DFT results

| Compound | Symmetry | Functional | Result |
|---|---|---|---|
| NaLi3Sr2S4 | P3m1 | r2SCAN+rVV10 | decomposition energy (negative if stable) 41 meV per atom |
| triclinic Al4O5 | P-1 | r2SCAN | E_f -3.0 eV atom⁻¹ |
| triclinic Ti3ScN5 | P-1 | r2SCAN | V/N 11 Å^3/atom |
| monoclinic Ti3Sc2NiN6 | C2/m | r2SCAN | compression modulus 230 GPa |